DFT results

vdW-DF-C09 predicts that LaNiO2 (P4/mmm) has a density of states within about 0.4 eV of the Fermi level of 0.347 states/eV per atom and a largest spin moment on one atom of 0.000 μB.